Simulation summary

thio-LISICON Li4GeS4; r²SCAN+rVV10; shear modulus 18 GPa; modulus of elasticity 46 GPa
monoclinic ThGeN (P21/m, monoclinic); r2SCAN; shear modulus 39 GPa; modulus of elasticity 99 GPa
rhombohedral PbLiI3 (R-3, rhombohedral); r²SCAN+rVV10; shear modulus 7 GPa; modulus of elasticity 20 GPa
Na3AuO (Pm-3m); r2SCAN; shear modulus 23 GPa; modulus of elasticity 58 GPa
cubic PtAsS (P213, cubic); r2SCAN; shear modulus 44 GPa; modulus of elasticity 119 GPa
L10 GaTi; r²SCAN+rVV10; shear modulus 84 GPa; modulus of elasticity 207 GPa
orthorhombic KGe3AsP2 (Pnma, orthorhombic); r²SCAN+rVV10; shear modulus 16 GPa; modulus of elasticity 37 GPa
Ba3Mn2O8 (R-3m); r²SCAN+rVV10; shear modulus 38 GPa; modulus of elasticity 100 GPa